- Cu in place of Si at the Σ = 5 (210) symmetric tilt grain boundary (tilt axis [001]) in fluorite NiSi2, Si substitutional site, 1.9 Å off the boundary plane, 1 solute/1.30 nm²: r2SCAN (remark: not checked against measurements) solute binding energy relative to a substitutional site in bulk NiSi2, negative if bound 0.32 eV
- substitutional P at the Ni site of the Si-terminated NiSi2(111)/Ti-terminated TiN(111) coincident-site heterointerface, one impurity atom per 0.88 nm², near-coincidence match of 7:12 surface cells, in-plane rotation 10.9°, misfit accommodated by straining TiN -2.8% and -2.8%: PBEsol (remark: not checked against measurements; an idealized interface, with no sites tried inside the TiN) segregation energy at the most stable site, relative to a substitutional site in bulk NiSi2 (negative = favorable segregation) -1.61 eV
- Al substituting for Ni at the coincidence interface of Si-terminated NiSi2(111) with O-terminated α-quartz SiO2(0001), one impurity atom per 0.88 nm², near-coincidence match of 7:4 surface cells, in-plane rotation 19.1°, misfit accommodated by straining SiO2 2.4% and 2.4%: r2SCAN (remark: not checked against measurements; an idealized interface, with no sites tried inside the SiO2; the partner has distorted) segregation energy at the most stable site, relative to a substitutional site in bulk NiSi2 (negative = favorable segregation) -1.64 eV
- substitutional Cl on the Ni site at the coincidence-site interface of Si-terminated NiSi2(111) and Ta-terminated WC-structured TaN(0001), one impurity atom per 0.88 nm², near-coincidence match of 7:12 surface cells, in-plane rotation 10.9°, misfit accommodated by straining TaN -1% and -1%: RPBE (remark: not checked against measurements; an idealized interface, with no sites tried inside the TaN; the solute relaxes over 1 Å off that site) segregation energy at the most stable site, relative to a substitutional site in bulk NiSi2 (negative = favorable segregation) -2.42 eV
- substitutional Al on the Si site at the NiSi2(111)/3C-SiC(111) coincidence interface (both sides Si-terminated), solute at an Si site, 1.0 Å from the interface plane, 1.13 nm² of interface per solute atom, matching 9:13 surface unit cells, rotated 13.9°, SiC at 2.9% and 2.9% strain: r2SCAN (remark: not checked against measurements; an idealized interface, with no sites tried inside the SiC) solute binding energy relative to a substitutional site in bulk NiSi2, negative if bound 0.66 eV